| Crystal | Space group | Case | Functional | Result |
|---|---|---|---|---|
| La5Ta2O12 | C2/m | - | r2SCAN | bulk over shear modulus 2.55; longitudinal sound speed 5.57 km/s; transverse sound speed 2.82 km/s; mean sound speed 3.16 km/s; Debye temperature 377 K; minimum lattice thermal conductivity 1.0 W/(m K) |
| GaPOS3 | P1 | - | r2SCAN | calculated least direct gap 3.43 eV |
| BaSrIrO4 | I4mm | - | r2SCAN | electrons per atom (filled shells, Ba 5p) 5.9; band centre from the Fermi level (filled shells, Ba 5p) -12.03 eV; electrons per atom (filled shells, Ir 5d) 6.7; band centre from the Fermi level (filled shells, Ir 5d) -3.84 eV; electrons per atom (filled shells, O 2p) 5.1; band centre from the Fermi level (filled shells, O 2p) -3.72 eV |
| ordered SrPt2Sb0.5As1.5 | P-4m2 | - | r2SCAN | volume 20.9 Å³ per atom |
| La2CoIrN | P4/mmm | 193Ir Mössbauer spectroscopy | r2SCAN | isomer shift against Ir metal (Ir) 1.95 mm/s |
| Ti4IrGa | C2/m | - | r2SCAN | permittivity at 633 nm (ε1) 2.5; permittivity at 633 nm (ε2) 29 |
| CaMo2O4 | Pnma | - | r²SCAN+U | mean Bader charge (Ca) 1.57 e; mean Bader charge (Mo) 1.91 e; mean Bader charge (O) -1.35 e |
| Ba8AuBi5 | I-4 | - | r²SCAN+rVV10 | hole mass (in the ab plane) 0.89 m_e; hole mass (along c) 1.7 m_e |
| YAg3In2 | C2/m | - | r2SCAN | interband ε2 (3 eV) 11; interband ε2 (5 eV) 5.6 |
| EuAuSb | P63/mmc | - | r²SCAN+rVV10 | states at the Fermi level 0.14 per eV per atom |
| Ca2Au3InGe4 | P-4m2 | - | r2SCAN | colour CIELAB (L*) 76; colour CIELAB (a*) 1; colour CIELAB (b*) 0.00; colour CIELAB (C*) 1 |
| Y2HfZn6 | P6/mmm | - | r2SCAN | field gradient Vzz (Zn) 6.89 ×10²¹ V/m²; field gradient's asymmetry (Zn) 0.03; quadrupole coupling size (Zn) 20.3 MHz; highest NQR line (Zn) 6.10 MHz |